With PBEsol, we obtain for Ru36W54N10 (amorphous) (quenched from the melt) (remark: a learned potential made the glass) a d_min(N–N) of 2.47 Å, a N–Ru distance of closest approach of 1.93 Å, a N–W distance of closest approach of 1.95 Å, a d_min(Ru–Ru) of 2.41 Å, a Ru–W distance of closest approach of 2.36 Å and a d_min(W–W) of 2.50 Å.